Computed values

crystal & case & theory & remark & result \\
\hline
surface reaction C5H5* → cyclo[CCHCHCHCH]* + H* on Al$_{3}$Ti(110) (Al termination) & - & optB88-vdW//rev-vdW-DF2 & the same calculation in rev-vdW-DF2 missed its lab check & activation energy from the adsorbed reactant 1.10 eV \\
the reaction Al(CH3CH(CH2)CH3)Br2* → AlBr2* + CH3CH(CH2)CH3* on Al/Sc-terminated Al3Sc(111) & - & rev-vdW-DF2 & this method missed its lab check & activation energy from the adsorbed reactant 1.06 eV; transition-state energy relative to the gas-phase reactant -1.06 eV \\
bond scission in Al(C$_{2}$H$_{5}$)$_{3}$* to give Al(C$_{2}$H$_{5}$)$_{2}$* and C$_{2}$H$_{5}$* on Al-terminated RuAl(100) with a pre-existing O adlayer of 15.8 atoms per nm² & slab area 1.07 × 10⁻¹⁴ cm² per cell & RPBE//rev-vdW-DF2 & the surface itself rearranges; an adsorbed state may be short-lived; it may split as it lands; may include a further rebuilding of the surface & activation energy from the adsorbed reactant 0.06 eV \\
scission of surface-bound CCCHCO into surface-bound CHCO and C2 on Mo(110) & - & optB88-vdW//rev-vdW-DF2 & the same calculation in rev-vdW-DF2 missed its lab check & activation energy from the adsorbed reactant 0.81 eV \\
splitting of chemisorbed SiH$_{2}$Cl$_{2}$ into adsorbed SiH$_{2}$Cl and a chlorine adatom on Si-terminated TaSi$_{2}$(10$\bar{1}$2) & - & optB88-vdW//rev-vdW-DF2 & the same calculation in rev-vdW-DF2 missed its lab check & activation energy from the adsorbed reactant 0.29 eV; transition-state energy relative to the gas-phase reactant -0.44 eV \\
reaction Mo(N(CH3)2)2* → Mo(CH3NCH2)(N(CH3)2)* + H* on Si-terminated hexagonal MoSi2(10-11) & - & rev-vdW-DF2 & this method missed its lab check; the barrier may be too low, as DFT didn't follow the whole path & activation energy from the adsorbed reactant 0.88 eV \\
CH$_{3}$CH$_{2}$CH$_{2}$* → CH$_{3}$CHCH$_{2}$* + H* on Al/Co-terminated CoAl(110) & - & RPBE//rev-vdW-DF2 & - & activation energy from the adsorbed reactant 0.33 eV \\
surface reaction SiH$_{3}$I(a) → SiH$_{3}$(a) + I(a) on the Si termination of TiSi(210) (unit cell axes b < c < a) & - & r2SCAN+rVV10//rev-vdW-DF2 & the same calculation in rev-vdW-DF2 missed its lab check; it probably has a faster way to split & activation energy from the adsorbed reactant 0.01 eV; transition-state energy relative to the gas-phase reactant -1.81 eV \\
elementary step cyclo[CH$_{2}$CH$_{2}$CH$_{2}$CH$_{2}$CH]* → cyclo[CH$_{2}$CH$_{2}$CH$_{2}$CHCH]* + H* on the Ru(10$\bar{1}$1) surface & - & r2SCAN+rVV10//rev-vdW-DF2 & the same calculation in rev-vdW-DF2 missed its lab check & activation energy from the adsorbed reactant 0.13 eV \\
dissociation of Al(N(CH$_{3}$)$_{2}$)3Cl* into Al(N(CH$_{3}$)$_{2}$)3* and Cl* on Al-terminated θ-CuAl$_{2}$(001) & - & RPBE//rev-vdW-DF2 & - & activation energy from the adsorbed reactant 0.64 eV \\
TaN(10$\bar{1}$1) surface reaction Ta(NH$_{2}$)Cl$_{3}$* → Ta(NH)Cl$_{3}$* + H* (ε phase, N-terminated slab) & - & rev-vdW-DF2 & this method missed its lab check; the saddle is mainly another motion than the bond's breaking; further bonds break past the saddle & activation energy from the adsorbed reactant 0.87 eV \\
decomposition of surface-bound Rh(CH$_{2}$CHCH$_{2}$)$_{2}$ to surface-bound Rh(CH$_{2}$CHCH$_{2}$)(CH$_{2}$CHCH) and hydrogen adatom on Rh(211) & - & r2SCAN+rVV10//rev-vdW-DF2 & the same calculation in rev-vdW-DF2 missed its lab check; the slab's lower magnetic state isn't used & activation energy from the adsorbed reactant 0.59 eV \\
decomposition of surface-bound CH$_{3}$NHC to surface-bound CH$_{2}$NHC and hydrogen adatom on Ir(111) & - & r2SCAN+rVV10//rev-vdW-DF2 & the same calculation in rev-vdW-DF2 missed its lab check & activation energy from the adsorbed reactant 0.98 eV \\
CHNH$_{2}$(a) → NH$_{2}$(a) + CH(a), HfN(100), Hf/N termination & - & RPBE//rev-vdW-DF2 & the program warned about an electronic state & activation energy from the adsorbed reactant 0.97 eV \\
the reaction Al(CH3)3* → Al(CH3)2* + CH3* on Cu(111) & - & rev-vdW-DF2 & this method missed its lab check; only an estimate, as no saddle converged & activation energy from the adsorbed reactant 0.23 eV; transition-state energy relative to the gas-phase reactant -0.55 eV \\
cleavage of the bond to H in SiHN(C(CH$_{3}$)(NCH(CH$_{3}$)$_{2}$))(CH(CH$_{3}$)$_{2}$)* yielding SiN(C(CH$_{3}$)(NCH(CH$_{3}$)$_{2}$))(CH(CH$_{3}$)$_{2}$)* and one H adatom on the Ni-terminated δ-Ni$_{2}$Si(100) slab (bulk axes b < a < c) & - & RPBE//rev-vdW-DF2 & the surface itself rearranges; the top lies below the separated reactants or products & activation energy from the adsorbed reactant -0.13 eV \\
the reaction SiCl3CH2CHCH2* → CH2CHCH2* + SiCl3* on Si-terminated NiSi2(111) & - & RPBE//rev-vdW-DF2 & - & activation energy from the adsorbed reactant 1.55 eV; transition-state energy relative to the gas-phase reactant 1.57 eV \\
the reaction CO2* → CO* + O* on Al-terminated γ-TiAl(110) & - & rev-vdW-DF2 & this method missed its lab check & activation energy from the adsorbed reactant 0.06 eV; transition-state energy relative to the gas-phase reactant -1.13 eV \\
reaction Ni(acac)* → Ni(CH3C(O)CHC(CH2)O)* + H* on Ni/Si-terminated NiSi(111) & acac: acetylacetonate & rev-vdW-DF2 & this method missed its lab check; the barrier may be far too high, as the path may not begin at the reactant's lowest pose & activation energy from the adsorbed reactant 1.19 eV \\
fragmentation of Si(CH$_{3}$)$_{2}$(OC(CH$_{3}$)(CHC(CH$_{3}$)(O))) adsorbed on Co(0001) into the surface species Si(CH$_{3}$)$_{2}$ and 2,4-pentanedionate & acac: acetylacetonate & optB88-vdW//rev-vdW-DF2 & the same calculation in rev-vdW-DF2 missed its lab check & activation energy from the adsorbed reactant 0.81 eV \\
reaction Si2H6* → 2 SiH3* on Sc/Si-terminated ScSi(010) (axes c < a < b) & - & rev-vdW-DF2 & this method missed its lab check; the barrier may be too low, as DFT didn't follow the whole path; an earlier saddle may be higher; the saddle is mainly another motion than the bond's breaking & activation energy from the adsorbed reactant 0.52 eV; transition-state energy relative to the gas-phase reactant -1.32 eV \\
SiI$_{3}$CH$_{2}$CHCH$_{2}$(a) → CH$_{2}$CHCH$_{2}$(a) + SiI$_{3}$(a), CoSi(100), Co/Si termination & - & RPBE//rev-vdW-DF2 & a lower path, on which other bonds change too, may exist & activation energy from the adsorbed reactant 1.01 eV; transition-state energy relative to the gas-phase reactant 0.48 eV \\
dissociation of adsorbed Al(CH$_{3}$CH(CH$_{2}$)CH$_{3}$)F$_{2}$ into adsorbed Al(CH$_{3}$CH(CH$_{2}$)CH$_{3}$)F and F on Al/Rh-terminated RhAl(110) & - & rev-vdW-DF2 & this method missed its lab check & activation energy from the adsorbed reactant 0.67 eV; transition-state energy relative to the gas-phase reactant -1.34 eV \\
the reaction Al(CH3CH(CH2)CH3)2F* → Al(CH3CH(CH2)CH3)F* + CH3CH(CH2)CH3* on Al/Ni-terminated NiAl(110) & - & RPBE//rev-vdW-DF2 & - & activation energy from the adsorbed reactant 0.25 eV; transition-state energy relative to the gas-phase reactant 0.08 eV \\